A surface Si atom (bonded to 3 Si, and to C of the adsorbate; 0.5 Å below the adsorbate-free surface's top heavy atom) beside intact adsorbed Mo(CO)6 on bare Si(100), with buckled dimers (p(2×2)) (coverage 0.85 per nm²) was studied in PBEsol ΔSCF on r2SCAN+rVV10 geometries (remark: its lab check passed, but had no case like this; at best metastable, as a reacted form is lower), where its Si 2p3/2 binding energy (referenced to the vacuum level of the adsorbate-free surface, calibrated to one measured line) equals 104.34 eV and its E<sub>B</sub>(Si 2p3/2) − E<sub>B</sub>(substrate Si 2p3/2) equals 0.00 eV.

A surface Si atom (bonded to 3 O, and to C of the adsorbate; 1.4 Å below the adsorbate-free surface's top heavy atom) beside reacted MgCp2 (split into C5H5Mg (on O) and C5H5 (on Si)) on dehydrated a-SiO<sub>2</sub> (strained, exposed Si sites, 1.4 free OH nm⁻²) (θ = 0.69 nm⁻²) was studied in r2SCAN ΔSCF on r2SCAN+rVV10 geometries (remark: its lab check passed, but had no case like this; one small patch, and a learned potential made the glass; the surface is metastable, as it has a lower form; other products may be lower), where its Si 2p3/2 binding energy (referenced to the vacuum level of the adsorbate-free surface, calibrated to one measured line) equals 108.18 eV, its E<sub>B</sub>(Si 2p3/2) − E<sub>B</sub>(substrate Si 2p3/2) equals -0.63 eV, its Si 2p3/2 initial-state shift vs. the substrate line equals -0.29 eV and its final-state contribution to the Si 2p3/2 core-level shift relative to the substrate peak equals -0.34 eV.